PBEsol on HSE06 geometries gives indium incorporated on the gallium sublattice neighboring lithium incorporated on the gallium sublattice in wurtzite gallium nitride (charge 0, spin 1, about C1 symmetry, nucleus: Ga with 4 N at 1.91 to 1.96 Å, 1.96 Å from the atom with the most spin) (remark: the isotropic part lacks core polarization) an A_iso(⁶⁹Ga) of -33.9 MHz and a ⁶⁹Ga anisotropic hyperfine parameter b (A∥ = a + 2b) of 1.43 MHz.